First-principles data

Ba11Cd8Bi14 [C2/m] by PBEsol → energy of formation -0.69 eV/atom
AlB2-type VB2 by r2SCAN, for the best-conducting or the mean polarisation (remark: above a zero of ε1 at 0.78 eV that is too damped to count) → energy of the lowest plasmon for the best-conducting or the mean polarisation 11.70 eV